{"compound": "CdHgZn₂S₄", "space_group": "P3m1", "system": "under biaxial strain of -1.2% in the (0001) plane", "method": "DFT-PBEsol", "minimum optical phonon frequency ω_min at the Γ point (imaginary modes negative) [cm-1]": 27.96}
{"compound": "Sc₂YN₃", "space_group": "Immm", "method": "PET-OMAD-S (machine-learned potential)", "minimum optical phonon frequency ω_min at the Γ point (imaginary modes negative) [cm-1]": 187.3}